Q: What does HSE06 give for CuAsTe (Pbcn) (remark: doubtful: it includes the strain energy of another functional's geometry)?
A: The energy of formation is -0.1 eV per atom.

Task: estimate the SevenNet-0 (machine-learned potential) result for PdNiInBi (P4mm).
Answer: energy of formation -0.1 eV per atom

Q: What does MACE-MPA-0 (machine-learned potential) give for Ta<sub>2</sub>CrMo (P4/mmm)?
A: The energy of formation is -0.1 eV per atom.

Q: What does SG4 give for ScAuTe<sub>2</sub> (R-3m)?
A: The energy of formation is -0.5 eV per atom.